{"formula": "Al3GaSb2As2", "sg": "No. 35", "xc": "GGA-PBEsol", "remark": "doubtful", "electron effective mass [electron masses]": 0.12}
{"formula": "CsRbHfF6", "sg": "No. 156", "xc": "GGA-PBEsol", "electron effective mass [electron masses]": 0.51}